DFT results

[PBE] hexagonal FeGe (P6/mmm), neutral Ge interstitial, 36-atom cell: electronic density of states near the Fermi level (within about 0.4 eV) = 0.793 states/eV per atom, spin polarization near the Fermi level = -44.59 %, maximum atom-resolved spin moment = 1.636 μB
[PBEsol] NiSi2Ti (P4/mmm): electronic density of states near the Fermi level (within about 0.4 eV) = 0.506 states/eV per atom
[r²SCAN+rVV10] S4TaW (P-6m2), neutral tantalum on the tungsten site (Ta_{W}), 24-atom cell (remark: doubtful): electronic density of states near the Fermi level (within about 0.4 eV) = 0.419 states/eV per atom
[r2SCAN] Hf2ZrC3 (P-3m1), neutral Zr vacancy, 24-atom cell: electronic density of states near the Fermi level (within about 0.4 eV) = 0.284 states/eV per atom